First-principles data

FeRu [R-3m] | SevenNet-0 (machine-learned potential) (remark: not the ground state) | formation energy per atom 0.09 eV atom⁻¹
VTaCdO6 [P-1] | PBEsol | formation energy per atom -2.27 eV atom⁻¹
InAgSTe [C2], C2 configuration | r2SCAN (remark: doubtful: it includes the strain energy of another functional's geometry) | formation energy per atom -0.45 eV atom⁻¹
FeMnSr2O6 [P4/mmm] | LDA (remark: doubtful: it includes the strain energy of another functional's geometry) | formation energy per atom -2.44 eV atom⁻¹